Hf3Si in I-4, (100) surface, 10.8 Å film
functional: hybrid DFT (HSE06)
workfunction: 3.63 eV

HfZr₂N in R-3m, (11-20) face, 4.8 Å thick layer
functional: DFT (r2SCAN)
workfunction: 3.25 eV

NiAg2Cu4 in R3m, (11-20) surface, 4.0 Å film
functional: WC
workfunction: 4.33 eV

IrAu₂Zn₅ in I4/mmm, (100) face, 4.0 Å thick layer
functional: DFT (PBEsol)
remark: doubtful: the cells may differ in a second way, such as a distortion that only some of them made, so their differences needn't come from the stated change
workfunction: 4.46 eV

TaAu₅ in P4/mmm, (110) face, 8.2 Å thick layer
functional: DFT (PBEsol)
workfunction: 4.95 eV

Ti2Nb5Mo in I4/mmm, (100) surface, 6.8 Å film
functional: DFT (PBEsol)
workfunction: 4.70 eV

Ti₅InBi₂ in I4/mcm, (100) face, 10.6 Å thick layer
functional: hybrid DFT (HSE06)
workfunction: 4.15 eV

Fe₄CoSi in P4/mmm, (110) face, 7.9 Å thick layer
functional: HISS
workfunction: 4.63 eV

Zr₄N₅ in I4/m, (100) face, 10.8 Å thick layer
functional: MS0
workfunction: 2.19 eV

Zr₃As₂, film with its surfaces parallel to the (001) planes, thickness ≈ 10 Å, Ti substituted for the outermost Zr
functional: DFT (r2SCAN)
remark: doubtful
workfunction: 3.79 eV

InSn₅, film with its surfaces parallel to the (010) planes, ~14 Å thick ({110} of the parent tetragonal lattice), outermost Sn replaced by Pb
functional: rMGGAC
workfunction: 3.59 eV

Pd₂Te, film with its surfaces parallel to the (001) planes, slab thickness of about 12 Å
functional: DFT (r2SCAN)
workfunction: 4.40 eV

V3Cu in Cmmm, (010) surface, 9.7 Å film
functional: DFT (LDA)
workfunction: 4.66 eV

NbRuCo, film with its surfaces parallel to the (11-20) planes, slab thickness of about 8 Å
functional: DFT (r2SCAN)
workfunction: 4.69 eV

VPd₇ in I4/mmm, (100) face, 7.7 Å thick layer
functional: DFT (r2SCAN)
workfunction: 4.89 eV

Au₅In in P2/m, (110) face, 11.4 Å thick layer
functional: DFT (PBEsol)
remark: doubtful: the cells may differ in a second way, such as a distortion that only some of them made, so their differences needn't come from the stated change
workfunction: 4.79 eV

AuAgSb in F-43m, (110) face, 4.5 Å thick layer
functional: DFT (PBEsol)
remark: doubtful
workfunction: 4.82 eV

Ca₆Sn₂O in P-3m1, (10-11) face, 12.3 Å thick layer
functional: hybrid DFT (HSE06)
workfunction: 3.07 eV

OsOF3 in Cmcm, sheet, 2 layers
functional: r²SCAN+D3(BJ)-ATM
workfunction: 7.87 eV

Zr₆CuAs₂, film with its surfaces parallel to the (10-10) planes, thickness t ≈ 13 Å (ordered-cell indices), Nb substitution at the outermost Zr sites
functional: DFT (PBEsol)
workfunction: 3.91 eV

Y₃Ni₂CuAl₃, film with its surfaces parallel to the (10-10) planes, with a thickness of about 12 Å, orientation given in the ordered crystal's own axes
functional: DFT (LDA)
workfunction: 3.28 eV

Pt₄Pd₄Bi in I4/mmm, (100) face, 4.2 Å thick layer
functional: hybrid DFT (HSE06)
workfunction: 4.91 eV

Zr₂Pt₂Ga in C2/c, (010) face, 11.2 Å thick layer
functional: hybrid DFT (HSE06)
workfunction: 3.73 eV

BaCu₂Si in P6₃/mmc, (10-10) face, 3.6 Å thick layer
functional: DFT (PBEsol)
remark: doubtful
workfunction: 3.18 eV